AuBr2K in I4/mcm by r²SCAN+rVV10 with independent particles and HSE06's gap, at long wavelengths → static birefringence Δn (IPA) 0.279, independent-particle refractive index in the long-wavelength limit 1.99
RbS2Sc in R-3m by r²SCAN with independent particles and HSE06's gap, at long wavelengths → static birefringence Δn (IPA) 0.120, independent-particle refractive index in the long-wavelength limit 2.24